Simulation summary

crystal; space group; functional; result
Cr₂Cu₃Sb₄; P6₃/mmc; r²SCAN; "5p-projected electron count per Sb site in the occupied bands 3.6; occupied Sb 5p band centre relative to EF -3.78 eV"
TaNb₅C₄; C2/m; r²SCAN; "C44 156 GPa; C55 112 GPa; C66 131 GPa; C15 -1.1 GPa; C25 -5.2 GPa; C35 9.6 GPa"